Computed values

crystal; space group; system; functional; remark; result
glassy LaAlO₃; -; one H2O molecule; r2SCAN+rVV10; "not checked against measurements; a learned potential made the glass; for the intact gas, which may also react with the glass; in some cells a lower site may be missing, or a structure isn't fully relaxed"; "median lowest-site insertion energy E_ins (5 cells, free-gas reference, negative = bound) -1.06 eV; ZPE-corrected solution energy at the most stable site (relative to the free gas, negative if bound, median of 5 cells) -0.95 eV"
adsorbed iron cluster of 3 atoms on clean MgO(100); -; lowest-energy structure lying parallel to the surface; r2SCAN+rVV10; "its magnetic state differs between methods; the flat form isn't level"; "minimum Fe–Fe distance within the cluster 2.30 Å; distance to the nearest surface O atom 2.02 Å; Bader charge transfer from the cluster to the support (positive when the cluster loses electrons) -0.14 e; cluster net spin magnetic moment from Hirshfeld analysis 11.4 μ_B; adhesion energy of the cluster to the support, without cluster relaxation energy (positive = attractive) 2.47 eV"
gas-phase dissociation Pd(NH2)(acac) → Pd(acac) + NH2; -; acac: acetylacetonato; B2GP-PLYP-D3(BJ)//ωB97X-D3(BJ); not checked against measurements; bond cleavage energy at 0 K 2.20 eV
one Sb atom on substrate-free monolayer 1H-MoTe₂ with one vacant Mo site; -; at its final position after adsorption; r2SCAN+rVV10; -; "Bader partial charge of antimony 0.35 e; m_Hirshfeld(Sb) 0.01 μ_B; net spin moment 1 μ_B; nearest-neighbor Sb–Te distance 2.75 Å"
gas-phase ligand-exchange reaction CrO₂Cl₂ + AlH(CH₃)₂ → CrH(O)₂Cl + Al(CH₃)₂Cl; -; -; PW6B95-D3(BJ)//ωB97X-D3(BJ); "not checked against measurements; a species has a lower, rearranged form"; enthalpy of reaction at 298 K -83.0 kJ/mol
AbC AcB-stacked antiparallel heterobilayer of MgCl₂ on ZrS₂; -; stacking listed bottom to top, anions in uppercase, layers strained to a common in-plane lattice constant; r2SCAN+rVV10; not checked against measurements; "E_VBM(Γ) − E_vac (top side) -6.694 eV; share of the VBM partial charge density in layer 1 from the bottom 100 %; share of the VBM partial charge density in layer 2 from the bottom 0.00 %; conduction band edge at M with respect to the vacuum level above the slab -5.239 eV; proportion of the conduction-band-edge state localised in layer 1 from the bottom 100 %; proportion of the conduction-band-edge state localised in layer 2 from the bottom 0.00 %"
deprotonation of [Cr(C₂H₅O₇P₂)(H₂O)₄] to [Cr(C₂H₄O₇P₂)(H₂O)₄]⁻ and H⁺ in aqueous solution; -; ligand, in any protonation state: 1-hydroxyethane-1,1-diphosphonate; PBE0-D3(BJ)/SMD//B3LYP-D4 with 12 explicit outer waters; "the same calculation in ωB97M-V/SMD missed its lab check; the method's mean absolute error on like measurements is 2.2 log units"; ionisation constant pKa at 25 °C -1.2
4H-carborundum; -; defect pair of Si on the C site and a vanadium atom occupying a Si lattice site, 4H polytype, charge -1, spin 1, on the quasi-cubic site of C and the quasi-cubic site of Si, about C3v symmetry, nucleus: V with 4 C at 2.00 to 2.42 Å and 4 Si at 2.28 to 2.65 Å, part of the defect and with the most spin; r2SCAN on HSE06 geometries; "transition-metal guests' couplings missed their lab check; the orbital term is left out, and may be large"; "A_iso(⁵¹V) -8.05 MHz; vanadium-51 axial hyperfine parameter b (with A∥ = a + 2b) 34.3 MHz"
gas-phase dissociative electron attachment e⁻ + BPhCl2 → BCl2 + Ph⁻; -; -; r2SCAN-D4//ωB97X-D3(BJ); not checked against measurements; thermochemical threshold Eth(0 K) 3.87 eV
boron interstitial near the heterointerface of an amorphous Al₂O₃ film on amorphous InGa₃Zn₂O₈; -; 1.4 Å into the amorphous InGa3Zn2O8 from interface 2, bonded to 4 O at charge +3, bonded to 1 Ga + 2 O at charge +1, Fermi level at the VBM of amorphous InGa3Zn2O8, against α-rhombohedral B; r²SCAN; "one site in one model; includes a wider rearrangement of the stack; the defect moves or rebonds away from this site; not checked against measurements"; defect formation energy in charge state +1 -2.78 eV
SiO₂-covered Si(001); -; "O atom (bonded to 2 Si at 1.62 to 1.65 Å with an angle of 137°; 2.3 Å from the defect's centre; 1.9 Å into the amorphous SiO2 from the interface) at a Si dangling bond (backed by three O) with added Br (charge 0; 2.9 Å into the amorphous SiO2 from the interface) in a stack"; r2SCAN ΔSCF on HSE06 geometries; "atoms' shifts narrowly missed their lab check; one small model of the interface"; O 1s XPS peak shift toward higher binding energy from the average position inside the amorphous SiO₂ before the defect is introduced -0.36 eV
ordered Hf₀.₅Zr₀.₅O₂; Pc, #7; Al–La complex (Al_Zr–La_Zr), polar orthorhombic phase, Hf and Zr in alternate (001) planes, charge -1, spin 1/2, about C1 symmetry, nucleus: Al with 4 O at 1.82 to 1.87 Å, part of the defect, 2.82 Å from the atom with the most spin; HSE06; "this charge is never the stable one; the isotropic part lacks core polarization"; "a_iso(²⁷Al) -11.9 MHz; axial part b of the aluminum-27 hyperfine interaction (A∥ = A_iso + 2b) 0.78 MHz"
gaseous AsO; -; name: arsenic monoxide; binary-encounter-Bethe (BEB) theory on G0W0 levels//ωB97X-D3(BJ); not checked against measurements; "Maxwell-averaged electron ionisation rate coefficient ⟨σv⟩ at Te = 2 eV 2.3e-16 m³/s; Maxwell-averaged electron ionisation rate coefficient ⟨σv⟩ at Te = 3 eV 1.5e-15 m³/s; Maxwell-averaged electron ionisation rate coefficient ⟨σv⟩ at Te = 5 eV 8.6e-15 m³/s; Maxwell-averaged electron ionisation rate coefficient ⟨σv⟩ at Te = 10 eV 4e-14 m³/s"
amorphous indium zinc oxide with an atomic In:Zn ratio of 1:5; -; O atom (neighbours Zn at 1.95 Å (which has 4 O), Zn at 1.96 Å (4 O), Zn at 1.98 Å (4 O), Zn at 2.04 Å (4 O)), defect-free quenched configuration #1, spectral broadening 1 eV, measured ZnO peak used as the energy calibration standard; r2SCAN with half a core hole; "not checked against measurements; a learned potential made the glass"; "oxygen K-edge photoabsorption cross section at peak 1 of 2 1.30 Mb; O K-edge absorption cross section at the 2nd of 2 peaks 0.49 Mb"
silicon (100) surface in the 2×1 reconstruction with one bromine atom at each end of every dimer; -; etch step (*Si)2(*SiBr)SiBr + H2O(g) → (*Si)2SiBr(OH) + *SiHBr (H2O breaking the Si-Si dimer bond), 1.18 nm² supercell; transition-state theory on r2SCAN+rVV10; this method missed its lab check on barriers; "log₁₀ of the surface reaction rate constant k (s⁻¹) from the adsorbed state at 25 °C -17.4; log₁₀ of the surface reaction rate constant k (s⁻¹) from the adsorbed state at 250 °C -5.0; log₁₀ of the surface reaction rate constant k (s⁻¹) from the adsorbed state at 600 °C 1.6"
combined attack of HF and H₃O⁺ on a Sc(OH)₂(H₂O)-NHSc(OH)₂(H₂O) cluster representing ScN with Sc–N bond rupture in aqueous medium; -; 3 additional explicit water molecules, 1 M preassociated etchant, incoming ligand binds to the metal first; PBE0-D3(BJ)/SMD//B3LYP-D4; "this method missed its lab check; the metal has fewer neighbors than in many solids, so may react far more easily than its film; the metal may hold too few waters; ωB97M-V's barriers on metals are below measured ones; forms with a further bridge, which can be much lower, were left out"; "largest free energy barrier at 25 °C measured from the reactants or any preceding minimum 42.6 kJ/mol; lg(k/s⁻¹) per bond from Eyring theory at 25 °C and c(preassociated etchant) = 1 mol/L 5.3"
amorphous In-Zn oxide (In:Zn = 5:1); -; "O atom (bonded to 4 In; 2.63 Å from the defect) at an O vacancy holding two H (charge +2; as one H on metal and a hydroxyl; the missing O was bonded to 3 In; nearest metals In at 1.9 Å, In at 2.2 Å, In at 2.7 Å, In at 3.1 Å and In at 3.3 Å)"; HSE06 on r2SCAN geometries; "such values missed their lab check; a learned potential made the glass"; ¹⁷O C_Q 1.71 MHz
a-In–Ga–Zn–O with cation ratio In:Ga:Zn = 1:1:2; -; "metal with a share of the trapped electrons at an O vacancy holding one H (charge -1; with two electrons trapped on metals)"; r²SCAN; "such values missed their lab check, which had only other elements; a learned potential made the glass; some sites may ionize in a larger cell; some sites include a lasting rearrangement of the glass; most sites are probably less stable than at charge +1"; "site-averaged magnitude of C_Q for ¹¹⁵In (23 sites with In in that position) 296 MHz; minimum magnitude of the ¹¹⁵In quadrupolar coupling constant C_Q over 23 In sites 135 MHz; unsigned quadrupolar coupling C_Q of the ¹¹⁵In nucleus, greatest value among 23 sites where the species is In 459 MHz; 1σ dispersion in the magnitude of C_Q (e²qQ/h) for ¹¹⁵In over 23 indium sites 97 MHz; ¹¹⁵In C_Q magnitude (mean of the 7 sites with 3 O neighbors) 364 MHz; ¹¹⁵In C_Q magnitude (mean of the 12 sites with 4 O neighbors) 295 MHz"
ordered AlSb₀.₇₅As₀.₂₅; P-43m, #215; Be atom occupying an Al lattice site, ordered compound, μi set to the pure elements; r2SCAN+rVV10 with HSE06 band edges; not checked against measurements; "midgap formation energy 0.79 eV; stable charge state q at midgap EF -1 e"
zinc-blende gallium monoarsenide; F-43m, #216; N–H complex (N_As–Hᵢ), total spin moment of 1 μB in the 0 charge state and 0 μB in the -1 charge state, with a metastable structure in the 0 charge state; HISS; this method missed its lab check; "(0/1−) thermodynamic transition level above the valence band edge 1.00 eV; (0/1−) thermodynamic transition level below the conduction band edge 0.72 eV"
β-Si₃N₄(0001) covered with NH₂ (6.0 nm⁻²) and NH (6.0 nm⁻²); -; band of the scissor of NH2 bonded to Hf and Si (one mode per cell) at the reacting site after the step N-Hf(NH2)(NEtMe)2* + NH3 → N-Hf(NH2)2(NEtMe)* + HNEtMe (earlier: Hf(NEtMe)4 binds at N-H and loses NEtMe as HNEtMe, then NH3 replaces the grafted group's NEtMe with NH2, releasing HNEtMe), 1.5 nm² supercell; r2SCAN+rVV10; "such values missed their lab check in r2SCAN+rVV10; the product may have lower forms"; "harmonic frequency 1579 1/cm; harmonic wavenumber with deuterium substituted for hydrogen 1171 1/cm"
protonolysis reaction Ta(CH₃O)₂Cl₃(g) + CH₃OH(g) → Ta(CH₃O)₃Cl₂(g) + HCl(g); -; -; transition-state theory with Eckart tunneling on r2SCAN-D4//ωB97X-D3(BJ); "the same calculation in ωB97M-V missed its lab check on rates; overstated, as the saddle lies below the reactants"; "log10 of the bimolecular rate constant in cm³/(molecule·s) at 100 °C (high-pressure limit) -12.9; log10 of the bimolecular rate constant in cm³/(molecule·s) at 200 °C (high-pressure limit) -13.2; log10 of the bimolecular rate constant in cm³/(molecule·s) at 300 °C (high-pressure limit) -13.3; log10 of the bimolecular rate constant in cm³/(molecule·s) at 400 °C (high-pressure limit) -13.4"
the gas-phase oxidative addition Ir(acac)(CO) + GeH4 → IrH(GeH3)(acac)(CO); -; acac: acetylacetonate; collision theory for hard spheres 5 Å across; "not checked against measurements; no saddle was found, and the real rate may be far lower; may be far slower at low pressure"; "upper-bound log₁₀[k∞(100 °C)/(cm³ molec⁻¹ s⁻¹)] -9.6; upper-bound log₁₀[k∞(200 °C)/(cm³ molec⁻¹ s⁻¹)] -9.5; upper-bound log₁₀[k∞(300 °C)/(cm³ molec⁻¹ s⁻¹)] -9.5; upper-bound log₁₀[k∞(400 °C)/(cm³ molec⁻¹ s⁻¹)] -9.4"
two-layer SnSSe on SnS₂ heterostructure in the AbC CaB stacking, with Se-Sn-S sequence from the bottom in the top layer; -; stacking listed bottom to top, anions in uppercase, layers strained to a common in-plane lattice constant; HSE06-D3(BJ) on r2SCAN+rVV10 geometries; "not checked against measurements; sensitive to the layer spacing, which this method didn't relax"; E_rel (reference: AbC AbC stacking) 118.15 meV per unit cell
CH₃CH₂I(ads) → C₂H₅(ads) + I(ads) on Rh(111) at an I precoverage of 5.0 nm⁻²; -; 1.01 nm² surface supercell; r2SCAN+rVV10//rev-vdW-DF2; "the same calculation in rev-vdW-DF2 missed its lab check on clean surfaces' barriers; the slab's lower magnetic state isn't used"; "Ea from the adsorbed reactant 0.77 eV; reverse reaction barrier with respect to separately adsorbed products 1.18 eV; change in transition-state energy from the clean surface, with both energies relative to the gas 1.23 eV"
wolfram; Im-3m, #229; Co substituting for W at a ⟨100⟩ edge dislocation, b = ⟨100⟩, line direction ⟨011⟩, slip plane (011), defect spacing of 8.9 Å along the line; RPBE on PBEsol geometries; the same calculation in r2SCAN missed its lab check; binding energy to the dislocation (positive = attractive) 2.20 eV
reaction Ru(C2H5)Cp(CO)2* → Ru(C2H4)Cp(CO)2* + H* on Ru(10-15) precovered with 11.8 H per nm²; -; 1.69 nm² surface supercell; r2SCAN+rVV10//rev-vdW-DF2; "the same calculation in rev-vdW-DF2 missed its lab check on clean surfaces' barriers; the barrier may be too high, as the path starts above the reactants' lowest state; it binds differently on the clean surface"; change in transition-state energy from the clean surface, with both energies relative to the gas 1.59 eV
Al2O3 on GaN(0001); -; "Al atom (bonded to 4 O at 1.76 to 1.86 Å; 2.1 Å from the defect's centre; 2.2 Å into the amorphous Al2O3 from the interface at the Ga face (0001) of GaN) at an O vacancy with added 2 H (charge +2; 0.9 Å into the amorphous Al2O3 from the interface at the Ga face (0001) of GaN) in a stack"; r2SCAN ΔSCF on HSE06 geometries; "atoms' shifts narrowly missed their lab check; one small model of the interface; the glass has partly ordered; the frozen core made Al's shifts 12% off in test molecules"; Al 2p XPS peak shift toward higher binding energy from the average position inside the amorphous Al₂O₃ before the defect is introduced 1.16 eV
Al₇BN₈; Cm, #8; Co atom occupying an Al lattice site, atomically ordered alloy, substitution at the 4b Wyckoff site, 4 neighbouring N atoms, average site–N distance 1.90 Å; HSE06; this method missed its lab check on levels; "ZPL (e⁻ capture at q = 0) 3.10 eV; lattice relaxation energy for electron capture by the 0 charge state 0.66 eV; mean phonon energy Eph for capture of an electron by the 0 charge state 92 meV; lower bound to the Huang-Rhys S factor for electron capture at a centre in charge state 0 7.2; classical CC-diagram barrier to nonradiative electron trapping by a defect of charge 0 2.25 eV; vertical emission energy for radiative electron capture by the 0 state 2.44 eV"
disilicon dinitride oxide; Cmc2₁, #36; cleavage along the (110) plane, sinoite structure, axes c < b < a, cut between atomic planes 1.47 Å apart, N-terminated on both sides; r²SCAN; -; "traction at a rigid opening displacement of 1.4 Å 18.9 GPa; traction at a rigid opening displacement of 1.9 Å 8.20 GPa; traction at a rigid opening displacement of 2.6 Å 2.35 GPa; traction at a rigid opening displacement of 3.6 Å 0.46 GPa"
CoSi₂(111) (Si/Co/Si trilayer termination) + 0.9 Cl/nm² (adsorbed on the bare surface); -; reaction HCl(g) → Cl(surface) + 1/2 H2(g), surface unit cell of 1.10 nm²; r2SCAN+rVV10; not checked against measurements; mean ΔE_rxn from zero up to this coverage -1.18 eV
non-crystalline Ga₂O₃; -; "Ga atom (with a share of the trapped electrons; neighbours O at 1.89, 1.95 and 2.00 Å; nearest metal Ga at 2.48 Å; 1.83 Å from the defect) at an O vacancy holding one H (charge -1; as H on metal; the missing O was bonded to 3 Ga; nearest metals Ga at 1.5 Å, Ga at 1.8 Å, Ga at 2.2 Å, Ga at 3.3 Å and Ga at 3.4 Å)"; r2SCAN ΔSCF; "not checked against measurements; a learned potential made the glass; metals trap two of the electrons; without the cell's charged background, about 0.2 eV higher per unit of positive charge"; EB(Ga 2p) − ⟨EB(Ga 2p, defect-free film)⟩ -0.68 eV